LAK predicts that O_i in a TiN(111)/a-HfO2/TiN(111) stack with 5.2 extra O atoms/nm² (1.3 Å from the electrode's outer plane at interface 1, 8.6×10¹³ per cm²) (remark: one site in one model; the defect moves or rebonds away from this site; includes a wider rearrangement of the stack; not checked against measurements) has a ΔE_f at the gate-electrode Fermi level, O2 molecules as reference of -5.93 eV.